Computed values

[r2SCAN meta-GGA] ZnInGa₃ (I4mm, no. 107): logarithmic average phonon frequency ω_log in r2SCAN = 6.8 meV, intrinsic London penetration depth calculated with r²SCAN = 36 nm, coherence length ξ of the defect-free superconductor calculated with the r2SCAN functional = 190 nm, superconducting gap variation over the Fermi surface (r2SCAN) = 58 %, λ⟨ω²⟩ (r2SCAN) = 104 meV²